Simulation summary

Calculations on Ag12TeO7 (space group R-3) with DFT-r2SCAN yield an electron occupation of the 4d subshell per silver atom of 9.8, a barycentre of the filled part of the Ag 4d band referenced to the Fermi energy of -3.54 eV, an electron occupation of the 5s subshell per tellurium atom of 0.7, a barycentre of the filled part of the Te 5s band referenced to the Fermi energy of -10.48 eV, an electron occupation of the 5p subshell per tellurium atom of 1.3 and a barycentre of the filled part of the Te 5p band referenced to the Fermi energy of -6.40 eV.